Simulation summary

compound & symmetry & method & result \\
\hline
ClORb$_3$ & Pnma, No. 62 & r2SCAN+rVV10 & calculated E$_{gap}$ 1.84 eV \\
Ir$_5$Sc$_4$Zn & P4/mmm, No. 123 & r2SCAN meta-GGA & Fermi-level DOS including spin-orbit effects 0.22 per eV per atom; spin-orbit-corrected cohesive energy E$_{coh}$ 5.88 eV per atom \\
Ru2CeSi2 & I4/mmm & r2SCAN meta-GGA & net magnetization 0.13 T; spin polarization at the Fermi level 34 % \\
PaRb$_2$Sm$_2$Te$_6$ & C2/m, No. 12 & r2SCAN+rVV10 & magnitude of the Pa spin magnetic moment with spin-orbit coupling, excluding 4f moments 1.02 Bohr magnetons; total spin magnetization (SOC included, 4f moments excluded) 0.95 μB per formula unit \\
AuCaPdY & F$\bar{4}$3m, No. 216 & r2SCAN meta-GGA & orbital-resolved DOS at E$_F$ for Ca 3d (eV⁻¹ per Ca atom) 0.35; orbital-resolved DOS at E$_F$ for Y 4d (eV⁻¹ per Y atom) 0.90; orbital-resolved DOS at E$_F$ for Pd 4d (eV⁻¹ per Pd atom) 0.15; orbital-resolved DOS at E$_F$ for Au 5d (eV⁻¹ per Au atom) 0.065 \\
Rh$_2$ScSn$_2$ & Pmmn, No. 59 & r2SCAN meta-GGA & average Sc Bader charge 1.59 e; average Rh Bader charge -1.11 e; average Sn Bader charge 0.31 e \\
CoIrSnZr & F$\bar{4}$3m, No. 216 & r2SCAN meta-GGA & reflectance dip wavelength 620 nm; R at the reflectance dip 46 % \\
Ag$_3$S$_4$Si & Pmn2$_1$, No. 31 & r2SCAN meta-GGA & average Ag Bader charge 0.49 e; average Si Bader charge 2.68 e; average S Bader charge -1.04 e \\